First-principles data

Formula	Case	Theory	Remark	ΔE_vac (P+ surface minus P− surface) [eV]
vacuum-separated Hf0.5Zr0.5O2 (001) slab containing 6 cation planes and constructed from the non-centrosymmetric orthorhombic structure (space group Pca2_1)	alternating hafnium and zirconium planes, polar c axis, 1 H2O taken up for every 26 Å² of each face, faces designated by the polarization as cut	r2SCAN on r2SCAN+rVV10 geometries	not checked against measurements; the film left that phase as it relaxed, and what it became depends on the search; sensitive to the arrangement of H	-0.41